DFT results

r2SCAN+rVV10 predicts that a surface Ni atom (bonded to 5 Si, and to Mg of the adsorbate; 0.1 Å below the adsorbate-free surface's top heavy atom) beside intact adsorbed MgCp2 on bare (010) surface of NiSi (space group Pnma, b < a and b < c) (coverage = 0.89/nm2) (remark: the thin slab distorts; the surface is metastable, as it has a lower form; partly dissociated, with a bond stretched by over 18%; at best metastable, as a reacted form is lower) has a shortest bond length Ni-Si of 2.27 Å, a longest bond length Ni-Si of 2.64 Å and a bond length Ni-Mg (to the adsorbate) of 2.65 Å.